Crystal	Symmetry	Method	Result
monoclinic ZnAsS3	C2/m	LDA	minimum optical phonon frequency ω_min at the Γ point (imaginary modes negative) 24.95 cm^-1
stannite copper zinc silicon sulfide	I-42m	PET-OMAD-S (machine-learned potential)	minimum optical phonon frequency ω_min at the Γ point (imaginary modes negative) 82.80 cm^-1; average lattice thermal conductivity at 300 K 8.866 W/m-K; in-plane (⊥ c) lattice thermal conductivity at 300 K 8.945 W/m-K; c-axis phonon thermal conductivity κ_ph at T = 300 K 8.706 W/m-K; average lattice thermal conductivity of the isotopically pure crystal at 300 K 8.978 W/m-K
SrMgC2O6	R-3	r2SCAN	minimum optical phonon frequency ω_min at the Γ point (imaginary modes negative) 89.28 cm^-1; mean clamped-ion dielectric constant 2.614; n_∞ (orientational average) 1.617; extraordinary minus ordinary refractive index -0.166
Ba2CuSi	R3m	HSE06	minimum optical phonon frequency ω_min at the Γ point (imaginary modes negative) 61.72 cm^-1